First-principles data

1. ScTaO4 (space group P2/m), neutral Sc vacancy, 24-atom cell, from the pure elements: LDA (remark: doubtful: it includes the strain energy of another functional's geometry) formation energy 14.1 eV